{"formula": "unsupported (010) nanosheet comprising 6 cationic layers of orthorhombic Pca21-Hf0.5Zr0.5O2", "case": "clean 1×2 slab, polar axis along c, alternating Hf/Zr layers", "xc": "r2SCAN+rVV10", "remark": "not checked against measurements; it may have no barrier to the lower form; only metastable; the k-mesh can miss a band edge", "ionization energy of the surface with the higher vacuum level [eV]": 8.18, "ionization potential (IP) at the face with the lower vacuum level [eV]": 7.39, "electron affinity referenced to the higher of the slab's two vacuum levels [eV]": 4.00, "χ (surface with lower E_vac) [eV]": 3.20}
{"formula": "unsupported (001) nanosheet comprising 6 cationic layers of orthorhombic Pca21-HfO2", "case": "polar axis c, 1×2 cell, with 2 × (OH⁻ added on the positive face and H⁺ added on the negative face), doped with 2 N for O and 1 O vacancy per 52 Å² cell, dopants in the outermost cation layer at the polarization's negative face", "xc": "r2SCAN+rVV10", "remark": "not checked against measurements; sensitive to the arrangement of H; the k-mesh can miss a band edge", "ionisation energy of the positively polarised face [eV]": 6.50, "ionization potential of the negatively polarized surface [eV]": 6.61, "χ (P⁺ surface) [eV]": 2.61, "electron affinity of the negative polar surface [eV]": 2.72, "computed band gap (counting any surface states) [eV]": 3.89}
{"formula": "6-cation-layer brookite TiO2(010) slab in vacuum", "case": "planes indexed using lattice constants 9.2, 5.4, 5.1 Å, after adsorption of 5 H2O on each face of the 47 Å² cell", "xc": "r2SCAN+rVV10", "remark": "the same calculation in HSE06 missed its lab check; some molecules are loosely bound and turn easily; sensitive to the arrangement of H; the k-mesh can miss a band edge", "depth of the bulk valence band maximum below the average of the two surface vacuum levels [eV]": 7.10}
{"formula": "unsupported ultrathin film of rutile-phase SnO2 (P42/mnm) consisting of 6 cation planes parallel to (100)", "case": "2×1 supercell, on each face 1 × (3 O → 2 N) per 30 Å²", "xc": "one-shot HSE06 on r2SCAN+rVV10 orbitals and geometries", "remark": "not checked against measurements; the k-mesh can miss a band edge", "ionisation potential averaged over the two faces [eV]": 6.87, "depth of the conduction band minimum below the vacuum level, averaged over both faces [eV]": 4.96, "computed band gap (counting any surface states) [eV]": 1.92}